Simulation summary

compound & theory & remark & 298 K activation enthalpy for the singlet channel measured from the separated-reactant asymptote [kJ/mol] \\
\hline
formation of PtH(CH3)2F from Pt(CH3)2 and HF by gas-phase oxidative addition & CCSD(T)//ωB97X-D3(BJ) & the same calculation in ωB97M-V missed its lab check on activation energies; its basis overbinds saddles with such heavy atoms, so the barrier is probably too low & 53.8 \\